First-principles data

r²SCAN+rVV10 predicts that a surface O atom (bonded to Si, and to Si of the adsorbate; 0.1 Å above the adsorbate-free surface's top heavy atom) beside the adsorbed product of the step O-Si(SiCl3)Cl2* + H → O-Si(SiCl3)Cl* + HCl (earlier: Si2Cl6 binds at O-H and loses Cl as HCl; SiCl3 = trichlorosilyl) on hydroxylated α-cristobalite SiO₂(101) (single silanols, 4.9 OH/nm²) (adsorption density 0.61 nm⁻²) (remark: the product may have lower forms) has a bond length O-Si of 1.62 Å and a bond length O-Si (to the adsorbate) of 1.62 Å.